Computed values

tetragonal Ga2Pd2La [I4/mmm] by r²SCAN -> formation energy -0.8 eV per atom